compound, system, method, remark, ΔE_seg from a substitutional site in bulk MoSi2 (negative = attractive) [eV]
Mn substituting for Si at the (211) twin boundary in C11b MoSi2, "substituting for Si 2.0 Å from the boundary plane, one solute atom per 0.85 nm²", DFT-r2SCAN, not checked against measurements, -0.32